{"formula": "Pca21-phase Hf0.5Zr0.5O2 doped with 12.5% Gd and 6.25% Si (cation-site basis) and containing 3.12% compensating O vacancies (O-site basis)", "case": "0 GPa, Hf13Zr13Gd4Si2O62 quasirandom supercell, single configuration", "xc": "r2SCAN+rVV10", "remark": "a more distorted form of the stress-free polar phase is lower", "mean static permittivity (at fixed strain)": 24.9, "static permittivity along the long axis a (at fixed strain)": 20.7, "static permittivity along b (at fixed strain)": 25.0, "static permittivity along the polar axis c (at fixed strain)": 28.9}
{"formula": "Ta/Li co-substituted anatase TiO2 with 3 Ta and 1 Li on the Ti sublattice per 16 f.u.", "case": "lowest-energy configuration found, zero stress, Pmm2, a ≤ b along the ideal anatase axes, single domain, 0 K, clamped (constant strain)", "xc": "DFT (LDA)", "remark": "the same calculation in r2SCAN+rVV10 missed its lab check", "mean static permittivity": 49.1, "static permittivity along a": 54.9, "static permittivity along b": 69.5, "static permittivity along c": 22.9}
{"formula": "tetragonal (P42/nmc) HfO2 with Al on 6.25% of the cation sites and Mo on 3.12% of the cation sites", "case": "stress-free, one quasi-random Hf29Al2MoO64 cell", "xc": "DFT (LDA)", "remark": "the same calculation in r2SCAN+rVV10 missed its lab check; the tetragonal cell is distorted, and is tetragonal only on average; functionals disagree widely; the atoms moved further after the cell was relaxed, which leaves some stress", "mean static permittivity (at fixed strain)": 44.6, "lowest principal static permittivity (at fixed strain)": 19.2, "middle principal static permittivity (at fixed strain)": 46.7, "highest principal static permittivity (at fixed strain)": 67.7}
{"formula": "B1 SrO with 1 substitutional Mg on the Sr sublattice per 16-formula-unit supercell", "case": "single-domain R3m phase at 0 K, strain fixed at the stress-free geometry, pseudocubic a ≤ b ≤ c", "xc": "DFT-PBEsol", "remark": "the same calculation in r2SCAN+rVV10 missed its lab check", "mean static permittivity": 18.5, "static permittivity along a": 18.5, "static permittivity along b": 18.5, "static permittivity along c": 18.5}
{"formula": "Pca2₁ Hf0.75Zr0.25O2 with 12.5% Sc on cation sites, compensated by vacancies on 3.12% of O sites", "case": "0 GPa, Hf21Zr7Sc4O62 quasirandom supercell, single configuration", "xc": "DFT-PBEsol", "mean static permittivity (at fixed strain)": 26.9, "static permittivity along the long axis a (at fixed strain)": 20.8, "static permittivity along b (at fixed strain)": 25.6, "static permittivity along the polar axis c (at fixed strain)": 34.3}
{"formula": "Hf0.5Zr0.5O2 in the monoclinic P21/c phase, La substituting on 12.5% of cation sites and F on 6.25% of anion sites", "case": "0 GPa, Hf14Zr14La4O60F4 quasirandom supercell, single configuration", "xc": "DFT-HSE06", "mean static permittivity (at fixed strain)": 19.6, "lowest principal static permittivity (at fixed strain)": 17.5, "middle principal static permittivity (at fixed strain)": 19.2, "highest principal static permittivity (at fixed strain)": 22.0}
{"formula": "8-formula-unit perovskite BaTiO3 cell containing 1 Al in place of Ti and 1 H on interstitial sites", "case": "most favorable arrangement found, cell and ions relaxed, space group P1, pseudo-cubic axes with a ≤ b ≤ c, monodomain fixed-strain response at 0 K", "xc": "r2SCAN+rVV10 with PBEsol's Born charges and ε∞", "remark": "this method missed its lab check; the cell is polar, so this may be a frozen ferroelectric's response", "mean static permittivity": 102, "static permittivity along a": 220, "static permittivity along b": 51.2, "static permittivity along c": 34.3}
{"formula": "Pca2₁ HfO2 with 6.25% Li on cation sites, compensated by vacancies on 4.69% of O sites", "case": "0 GPa, Hf30Li2O61 quasirandom supercell, single configuration", "xc": "DFT-r2SCAN", "remark": "the cell is held, and may deform if free", "mean static permittivity (at fixed strain)": 26.0, "static permittivity along the long axis a (at fixed strain)": 20.9, "static permittivity along b (at fixed strain)": 24.5, "static permittivity along the polar axis c (at fixed strain)": 32.5}
{"formula": "m-phase HfO2 (P21/c) containing scandium at 3.12% and phosphorus at 3.12% of all cations", "case": "0 GPa, Hf30ScPO64 quasirandom supercell, single configuration", "xc": "r2SCAN+rVV10", "mean static permittivity (at fixed strain)": 16.9, "lowest principal static permittivity (at fixed strain)": 14.5, "middle principal static permittivity (at fixed strain)": 17.3, "highest principal static permittivity (at fixed strain)": 18.9}
{"formula": "Tb-substituted m-phase Hf0.5Zr0.5O2 (P21/c) with a Tb cation fraction of 18.8% and a compensating O-vacancy fraction of 4.69%", "case": "0 GPa, Hf13Zr13Tb6O61 quasirandom supercell, single configuration", "xc": "r2SCAN+rVV10", "mean static permittivity (at fixed strain)": 17.8, "lowest principal static permittivity (at fixed strain)": 15.7, "middle principal static permittivity (at fixed strain)": 18.4, "highest principal static permittivity (at fixed strain)": 19.3}
{"formula": "polar orthorhombic ZrO2 (space group Pca2_1) with 6.25% of the cations replaced by Mg and 12.5% by Nb", "case": "0 GPa, Zr26Nb4Mg2O64 quasirandom supercell, single configuration", "xc": "DFT (LDA)", "mean static permittivity (at fixed strain)": 26.3, "static permittivity along the long axis a (at fixed strain)": 22.5, "static permittivity along b (at fixed strain)": 28.6, "static permittivity along the polar axis c (at fixed strain)": 27.7}
{"formula": "polar orthorhombic ZrO2 (space group Pca2_1) with 6.25% of the cations replaced by Ge and 6.25% by Sn", "case": "0 GPa, Zr28Ge2Sn2O64 quasirandom supercell, single configuration", "xc": "DFT-r2SCAN", "remark": "the polar phase is strongly distorted", "mean static permittivity (at fixed strain)": 30.8, "static permittivity along the long axis a (at fixed strain)": 19.8, "static permittivity along b (at fixed strain)": 31.8, "static permittivity along the polar axis c (at fixed strain)": 40.8}
{"formula": "polar o-HfO2 co-doped with cation-site La (6.25%) and anion-site H (3.12%)", "case": "0 GPa, Hf30La2O62H2 quasirandom supercell, single configuration", "xc": "r2SCAN+rVV10", "mean static permittivity (at fixed strain)": 21.3, "static permittivity along the long axis a (at fixed strain)": 19.0, "static permittivity along b (at fixed strain)": 22.6, "static permittivity along the polar axis c (at fixed strain)": 22.3}
{"formula": "Ruddlesden-Popper Sr4Ti3O10 with Sr-site Ca substitution (x = 2/2 per formula unit)", "case": "lowest arrangement found, stress-free, space group Pc, the ideal Ruddlesden-Popper cell's axes a ≤ b, single domain at 0 K and fixed strain", "xc": "r2SCAN+rVV10 with PBEsol's Born charges and ε∞", "remark": "this method missed its lab check; the Ruddlesden-Popper cell can't hold tilts that may lower it; the cell is polar, so this may be a frozen ferroelectric's response", "mean static permittivity": 110, "static permittivity along a": 146, "static permittivity along b": 146, "static permittivity along c": 38.3}
{"formula": "perovskite-type BaZrO3 incorporating 2 H in the interstices and 1 vacancy on the Ba sublattice per 8 formula units", "case": "minimum-energy configuration among those tried, full stress relaxation, space group 25, pseudocubic axes a ≤ b ≤ c, no domain walls, at 0 K, fixed strain", "xc": "DFT-PBEsol", "remark": "the same calculation in r2SCAN+rVV10 missed its lab check", "mean static permittivity": 41.8, "static permittivity along a": 45.9, "static permittivity along b": 36.8, "static permittivity along c": 42.7}
{"formula": "BaTiO3-based perovskite alloy with 1 In on the Ti sublattice and 1 F on the O sublattice per 8 formula units", "case": "most favorable arrangement found, cell and ions relaxed, space group P1, pseudo-cubic axes with a ≤ b ≤ c, monodomain fixed-strain response at 0 K", "xc": "DFT (LDA)", "remark": "the same calculation in r2SCAN+rVV10 missed its lab check; the cell is polar, so this may be a frozen ferroelectric's response", "mean static permittivity": 52.9, "static permittivity along a": 74.2, "static permittivity along b": 43.0, "static permittivity along c": 41.6}
{"formula": "monoclinic HfO2 (space group P21/c) in which lanthanum substitutes for 6.25% of the cations, filling one by one consecutive cation layers normal to b of the polar phase, and 1.56% of the oxygen sites are left empty to compensate", "case": "relaxed lattice, Hf30La2O63 simulation cell", "xc": "DFT-r2SCAN", "mean static permittivity (at fixed strain)": 18.6, "lowest principal static permittivity (at fixed strain)": 15.7, "middle principal static permittivity (at fixed strain)": 19.6, "highest principal static permittivity (at fixed strain)": 20.6}
{"formula": "Sc-substituted m-phase ZrO2 (P21/c) with a Sc cation fraction of 12.5% and a compensating O-vacancy fraction of 3.12%", "case": "in-plane lattice fixed to the polar phase's (111) plane at +2% biaxial strain, most stable orientation of this phase, one Zr28Sc4O62 special quasirandom structure", "xc": "r2SCAN+rVV10", "remark": "not checked against measurements", "mean static permittivity (at fixed strain)": 20.6, "static permittivity normal to the film (at fixed strain, with its long axis at about 55° to the film's normal, its twofold axis at about 55° to the film's normal and the normal within its obtuse angle)": 21.7, "mean optical permittivity": 4.91, "lowest principal static permittivity (at fixed strain)": 18.2, "middle principal static permittivity (at fixed strain)": 21.8, "highest principal static permittivity (at fixed strain)": 21.9}
{"formula": "tetragonal Hf0.5Zr0.5O2:Mg,W (P42/nmc, 6.25% Mg and 6.25% W relative to all cations)", "case": "0 GPa, Hf14Zr14Mg2W2O64 quasirandom supercell, single configuration", "xc": "DFT-HSE06", "remark": "the same calculation in r2SCAN+rVV10 missed its lab check; the tetragonal cell is distorted, and is tetragonal only on average", "mean static permittivity (at fixed strain)": 43.7, "lowest principal static permittivity (at fixed strain)": 19.4, "middle principal static permittivity (at fixed strain)": 45.4, "highest principal static permittivity (at fixed strain)": 66.4}
{"formula": "perovskite SrTiO3 with 4 Ca for Sr and 4 Hf for Ti in 8 formula units", "case": "one quasi-random cell, stress-free, space group P1, pseudocubic axes a ≤ b ≤ c, single domain at 0 K and fixed strain", "xc": "r2SCAN+rVV10 with PBEsol's Born charges and ε∞", "remark": "this method missed its lab check; the perovskite cell's tilts and polarity may come from its cation order; the cell is polar, so this may be a frozen ferroelectric's response; omits the quantum motion that keeps real SrTiO3 non-polar", "mean static permittivity": 64.3, "static permittivity along a": 91.7, "static permittivity along b": 51.0, "static permittivity along c": 50.2}
{"formula": "monoclinic (P21/c) HfO2 with Al on 12.5% of the cation sites and Mo on 6.25% of the cation sites", "case": "stress-free, one quasi-random Hf26Al4Mo2O64 cell", "xc": "r2SCAN+rVV10", "mean static permittivity (at fixed strain)": 20.5, "lowest principal static permittivity (at fixed strain)": 14.9, "middle principal static permittivity (at fixed strain)": 19.6, "highest principal static permittivity (at fixed strain)": 27.1}
{"formula": "polar o-Hf0.5Zr0.5O2 co-doped with cation-site Al (3.12%) and anion-site H (1.56%)", "case": "0 GPa, Zr16Hf15AlO63H quasirandom supercell, single configuration", "xc": "DFT (LDA)", "mean static permittivity (at fixed strain)": 22.6, "static permittivity along the long axis a (at fixed strain)": 19.8, "static permittivity along b (at fixed strain)": 24.9, "static permittivity along the polar axis c (at fixed strain)": 23.2}
{"formula": "BaTiO3 (perovskite, 8 f.u.) with In-for-Ti substitution (×2) and O vacancy (×1)", "case": "most favorable arrangement found, cell and ions relaxed, space group P1, pseudo-cubic axes with a ≤ b ≤ c, monodomain fixed-strain response at 0 K", "xc": "r2SCAN+rVV10 with PBEsol's Born charges and ε∞", "remark": "this method missed its lab check", "mean static permittivity": 28.5, "static permittivity along a": 28.1, "static permittivity along b": 28.1, "static permittivity along c": 29.2}
{"formula": "tetragonal (P42/nmc) ZrO2 with Y on 3.12% of the cation sites, Gd on 3.12% of the cation sites and compensating vacancies on 1.56% of the O sites", "case": "stress-free, one quasi-random Zr30YGdO63 cell", "xc": "DFT-PBEsol", "remark": "the same calculation in r2SCAN+rVV10 missed its lab check", "mean static permittivity (at fixed strain)": 43.6, "lowest principal static permittivity (at fixed strain)": 22.7, "middle principal static permittivity (at fixed strain)": 53.1, "highest principal static permittivity (at fixed strain)": 55.0}
{"formula": "tetragonal (P42/nmc) HfO2 with Sr on 3.12% of the cation sites and Nb on 6.25% of the cation sites", "case": "stress-free, one quasi-random Hf29Nb2SrO64 cell", "xc": "DFT-r2SCAN", "remark": "the same calculation in r2SCAN+rVV10 missed its lab check; the tetragonal cell is distorted, and is tetragonal only on average", "mean static permittivity (at fixed strain)": 30.2, "lowest principal static permittivity (at fixed strain)": 22.6, "middle principal static permittivity (at fixed strain)": 32.5, "highest principal static permittivity (at fixed strain)": 35.5}
{"formula": "Ho-doped tetragonal (P42/nmc) Hf0.5Zr0.5O2 with Ho on 12.5% of cation sites and compensating vacancies on 3.12% of O sites", "case": "0 GPa, Hf14Zr14Ho4O62 quasirandom supercell, single configuration", "xc": "DFT (LDA)", "remark": "the same calculation in r2SCAN+rVV10 missed its lab check", "mean static permittivity (at fixed strain)": 31.1, "lowest principal static permittivity (at fixed strain)": 25.8, "middle principal static permittivity (at fixed strain)": 33.4, "highest principal static permittivity (at fixed strain)": 34.2}
{"formula": "BaZrO3-based perovskite alloy with 1 Ga on the Zr sublattice and 1 F on the O sublattice per 8 formula units", "case": "most favorable arrangement found, cell and ions relaxed, space group P1, pseudo-cubic axes with a ≤ b ≤ c, monodomain fixed-strain response at 0 K", "xc": "DFT (LDA)", "remark": "the same calculation in r2SCAN+rVV10 missed its lab check; functionals disagree on whether it's polar; the cell is polar, so this may be a frozen ferroelectric's response; its symmetry isn't settled", "mean static permittivity": 41.9, "static permittivity along a": 40.2, "static permittivity along b": 40.0, "static permittivity along c": 45.5}
{"formula": "B1 ZnO with 4 substitutional Be on the Zn sublattice per 16-formula-unit supercell", "case": "one stress-free quasi-random supercell, space group: P1, pseudocubic axes: a ≤ b ≤ c, single domain, temperature: 0 K, strain: fixed", "xc": "r2SCAN+rVV10 with PBEsol's Born charges and ε∞", "remark": "this method missed its lab check; the rock-salt cell is probably only metastable; the rock-salt cell is far from its ideal form; functionals give different forms of the rock-salt cell", "mean static permittivity": 24.5, "static permittivity along a": 16.0, "static permittivity along b": 22.7, "static permittivity along c": 34.8}
{"formula": "m-phase HfO2 (P21/c) containing aluminum at 9.38% and vanadium at 9.38% of all cations", "case": "0 GPa, Hf26Al3V3O64 quasirandom supercell, single configuration", "xc": "DFT-r2SCAN", "mean static permittivity (at fixed strain)": 20.1, "lowest principal static permittivity (at fixed strain)": 15.8, "middle principal static permittivity (at fixed strain)": 21.3, "highest principal static permittivity (at fixed strain)": 23.4}
{"formula": "rutile TiO2 with 1 Dy for Ti and 1 F for O in 16 formula units", "case": "lowest arrangement found, stress-free, space group Cm, the ideal rutile cell's axes a ≤ b, single domain at 0 K and fixed strain", "xc": "r2SCAN+rVV10 with PBEsol's Born charges and ε∞", "remark": "this method missed its lab check; the rutile cell can't hold a distortion that may lower it; the cell is polar, so this may be a frozen ferroelectric's response; undoped rutile TiO2 comes out much too soft", "mean static permittivity": 172, "static permittivity along a": 139, "static permittivity along b": 139, "static permittivity along c": 238}
{"formula": "m-phase Hf0.5Zr0.5O2 (P21/c) containing scandium at 12.5% and tungsten at 6.25% of all cations", "case": "0 GPa, Hf13Zr13Sc4W2O64 quasirandom supercell, single configuration", "xc": "DFT-HSE06", "mean static permittivity (at fixed strain)": 19.2, "lowest principal static permittivity (at fixed strain)": 15.7, "middle principal static permittivity (at fixed strain)": 19.8, "highest principal static permittivity (at fixed strain)": 22.1}
{"formula": "tetragonal HfO2:La,P (P42/nmc, 3.12% La and 3.12% P relative to all cations)", "case": "0 GPa, Hf30LaPO64 quasirandom supercell, single configuration", "xc": "r2SCAN+rVV10", "remark": "this method missed its lab check; the tetragonal cell is distorted, and is tetragonal only on average; linear only in small fields", "mean static permittivity (at fixed strain)": 40.8, "lowest principal static permittivity (at fixed strain)": 21.7, "middle principal static permittivity (at fixed strain)": 47.2, "highest principal static permittivity (at fixed strain)": 53.6}